Calculations on LaPdZnPb₂ (No. 119) with HSE yield a lowest zone-centre optic mode frequency (negative when imaginary) of -51.83 cm-1.
Calculations on Cd₄HgZnTe₆ (No. 156) with LDA (remark: doubtful: the gap is so narrow that the bands may be crossed or inverted) yield a calculated bandgap of 0.09 eV.
With SG4, we obtain for Mo₃Pb (No. 223) a N(E) within ~0.2 eV of E_F of 0.640 states/eV per atom.
Calculations on ordered Mg₀.₇₅Zn₀.₂₅O (No. 221) (under 10 GPa pressure) with r²SCAN yield a mean atomic volume of 8.9 A^3/atom.
With r²SCAN, we obtain for NaAg₃TiS₄ (No. 215) (remark: doubtful) an electron band mass of 1.91 m_0.
With r2SCAN-L, we obtain for MgScPtRh (No. 216) a Fermi-surface average of v_F of 4.076 10⁵ m/s.
Calculations on ordered Zr₀.₂₅Ti₀.₇₅Si (No. 8) (+2% axial strain along [100] at fixed cross-section) with MACE-MPA-0 (machine-learned potential) (remark: without LO-TO splitting) yield a highest optical phonon frequency at Γ of 406 cm-1.
Calculations on Ti₃VC₂As₂ (No. 156) with HSE12 yield a N(E) within ~0.2 eV of E_F of 0.344 states/eV per atom.
With r2SCAN+rVV10, we obtain for Al4NP3 (P3m1) a mean atomic volume of 17.7 A^3/atom.
With optB88-vdW, we obtain for B2 NiAl (Pm-3m) (+1% uniaxial strain along [110]) (remark: without LO-TO splitting) a highest optical phonon frequency at Γ of 284 cm-1.
Calculations on HfAl₅ (No. 65) with r²SCAN yield a maximum first-shell bond length around hafnium of 2.921 Å.
Calculations on YLaSi₂ (No. 26) with SOGGA yield a N(E) within ~0.2 eV of E_F of 0.660 states/eV per atom.